DFT results

adsorbed atomic N on Si-terminated NiSi2(111)
functional: RPBE//rev-vdW-DF2
remark: the same calculation in rev-vdW-DF2 missed its lab check
formation energy (against NH3(g) and H2(g)): 1.68 eV

Mo(CH3C(CH2)(CH3)N)((CH3)3CN)(N(CH3)2)2 adsorbed on Mo/N-terminated β-Mo2N(001)
functional: optB88-vdW//rev-vdW-DF2
remark: the same calculation in rev-vdW-DF2 missed its lab check
formation energy (against Mo(s), CH4(g), NH3(g) and H2(g)): 4.82 eV

the Mo vacancy on bcc Mo(321), in a larger cell of 144 sites, ideal cut
functional: RPBE
remark: not checked against measurements
formation energy (against the bulk): 0.42 eV

CHNH on the Si-terminated (021) facet of TiSi2 in the C49 structure (axis convention a < c < b)
functional: rev-vdW-DF2
remark: this method missed its lab check
formation energy (against CH4(g), NH3(g) and H2(g)): 1.02 eV

interstitially incorporated O2 molecule in amorphous indium-gallium oxide (In:Ga molar ratio of 3:1), at a site beside a void where it rests at charge 0 as a triplet O2 molecule, with O bonded to no metal, and O bonded to no metal, Fermi level at the conduction band minimum, against O2 gas
functional: DD-PBE0
remark: a learned potential made the glass; not checked against measurements, and a related check on crystals missed; without dispersion; one site in one model
formation energy (charge 0): 1.24 eV
formation energy (charge -1): 0.29 eV
formation energy (charge -2): -0.13 eV

N* on Co/Si-terminated CoSi2(110)
functional: rev-vdW-DF2
remark: this method missed its lab check
formation energy (against NH3(g) and H2(g)): 0.49 eV

COOH adsorbed on Ru(0001) precovered with 9.8 CO per nm², 1.02 nm² cell
functional: RPBE//rev-vdW-DF2
remark: the same calculation in rev-vdW-DF2 missed its lab check on clean surfaces
formation energy (against H2O(g), CH4(g) and H2(g)): 2.64 eV
change in adsorption energy from the clean surface (positive if weaker): 0.76 eV

amorphous indium gallium oxide (In:Ga = 1:5 in atomic ratio) with interstitial fluorine, at a site where it rests at charge -1 as a fluoride ion, with F bonded to Ga at 1.98 Å, Ga at 2.04 Å, Fermi level at the conduction band minimum, against ½F2
functional: hybrid DFT (HSE06)
remark: a learned potential made the glass; not checked against measurements; one site in one model
formation energy (charge -1): -3.17 eV

CH2CCH* on Ir(211)
functional: RPBE//rev-vdW-DF2
remark: the same calculation in rev-vdW-DF2 missed its lab check
formation energy (against CH4(g) and H2(g)): 3.22 eV

interstitial O in a-InGaZnO4 cooled at a rate of 270 K ps⁻¹, at a site where it rests at charge 0 as a peroxide ion, with O bonded to Ga at 2.05 Å, and O bonded to Zn at 1.98 Å, In at 2.28 Å, In at 2.29 Å, Fermi level at the conduction band minimum, against ½O2
functional: DFT (r2SCAN)
remark: a learned potential made the glass; not checked against measurements, and a related check on crystals missed; one site in one model
formation energy (charge 0): 1.05 eV

F on O's site in amorphous In-Ga-Zn oxide (In:Ga:Zn = 1:3:6), at an O site originally bonded to Ga at 1.82 Å, Ga at 1.83 Å, Zn at 1.98 Å, Fermi level at the conduction band minimum, against ½F2 and ½O2
functional: hybrid DFT (HSE06)
remark: a learned potential made the glass; not checked against measurements; one site in one model
formation energy (charge +1): 0.07 eV

SiH2CH3 adsorbed on the Si-terminated (10-11) surface of hexagonal MoSi2
functional: RPBE//rev-vdW-DF2
remark: the same calculation in rev-vdW-DF2 missed its lab check; some starts fell apart, so it may be short-lived
formation energy (against CH4(g), SiH4(g) and H2(g)): 0.08 eV

+2 charge state of a peroxide created by self-trapping of holes in a-In-Zn-O (In-to-Zn ratio of 1 to 2), on atoms within a few Å of an O site at the top of the valence band, originally bonded to Zn at 1.89 Å, Zn at 2.00 Å, In at 2.17 Å, In at 2.51 Å, Fermi level at the conduction band minimum, against the perfect film
functional: DFT (r2SCAN)
remark: a learned potential made the glass; not checked against measurements, and a related check on crystals missed; one site in one model; includes a lasting rearrangement of the glass; the holes would rather be in the valence band
formation energy (charge +2): 2.41 eV

NbF adsorbed on the (10-12) facet of NbSi2 with Si as the terminating layer
functional: r²SCAN+rVV10//rev-vdW-DF2
remark: the same calculation in rev-vdW-DF2 missed its lab check
formation energy (against Nb(s), HF(g) and H2(g)): -2.06 eV

CH2N adsorbed on the (110) facet of Al3Ta with Al as the terminating layer
functional: rev-vdW-DF2
remark: this method missed its lab check
formation energy (against CH4(g), NH3(g) and H2(g)): 0.95 eV

BH2* on Rh(111)
functional: rev-vdW-DF2
remark: this method missed its lab check
formation energy (against BH3(g) and H2(g)): -2.29 eV

single N-for-O substitution in an amorphous oxide with cation composition In:Ga:Zn = 2:3:1, at an O site originally bonded to Ga at 1.91 Å, Zn at 1.95 Å, Zn at 1.98 Å, In at 2.20 Å, Fermi level at the conduction band minimum, against ½N2 and ½O2
functional: HISS
remark: a learned potential made the glass; not checked against measurements, and a related check on crystals missed; one site in one model; includes a lasting rearrangement of the glass
formation energy (charge +1): 6.27 eV

cyclo-CH(O)CH2CHCHCHCHCH2CH_ads at the Cu(111) surface
functional: rev-vdW-DF2
remark: this method missed its lab check
formation energy (against H2O(g), CH4(g) and H2(g)): 9.22 eV

CH2CHO* on W(110)
functional: rev-vdW-DF2
remark: this method missed its lab check
formation energy (against CH4(g), H2O(g) and H2(g)): 0.56 eV

interstitial O in amorphous In-Ga-Zn oxide (In:Ga:Zn = 1:4:1), at a site where it rests at charge 0 as a peroxide ion, with O bonded to Ga at 1.89 Å, In at 2.11 Å, and O bonded to Ga at 1.94 Å, Zn at 2.10 Å, Fermi level at the conduction band minimum, against ½O2
functional: HISS
remark: a learned potential made the glass; not checked against measurements, and a related check on crystals missed; a single hole may be bound too weakly; one site in one model
formation energy (charge -1): -0.60 eV

one added water molecule (whole or as two hydroxyls) in amorphous In-Zn oxide (In:Zn = 1:5), at a site beside a void where it rests at charge 0 as two hydroxyls, with O bonded to Zn at 1.98 Å, Zn at 2.01 Å, In at 2.25 Å, and O bonded to Zn at 1.98 Å, In at 2.24 Å, Fermi level at the conduction band minimum, against water vapour
functional: HSE06 (relaxed in HSE06)
remark: a learned potential made the glass; not checked against measurements, and a related check on crystals missed; without dispersion; one site in one model
formation energy (charge 0): -1.76 eV

CH3CH(C)NCHCNC(CH2)CH2* on Ni(111)
functional: RPBE//rev-vdW-DF2
remark: the same calculation in rev-vdW-DF2 missed its lab check
formation energy (against CH4(g), NH3(g) and H2(g)): 12.67 eV

interstitial O in amorphous In-Zn oxide (In:Zn = 5:1), at a site where it rests at charge 0 as a peroxide ion, with O bonded to Zn at 1.95 Å, In at 2.36 Å, and O bonded to Zn at 2.12 Å, In at 2.15 Å, Fermi level at the conduction band minimum, against ½O2
functional: DFT (r2SCAN)
remark: a learned potential made the glass; not checked against measurements, and a related check on crystals missed; one site in one model
formation energy (charge 0): 0.29 eV
formation energy (charge -2): -0.24 eV

cyclo[CH(SiI)CHCHCHCH] adsorbed on Si-terminated tetragonal WSi2(112)
functional: rev-vdW-DF2
remark: this method missed its lab check
formation energy (against HI(g), SiH4(g), CH4(g) and H2(g)): 3.12 eV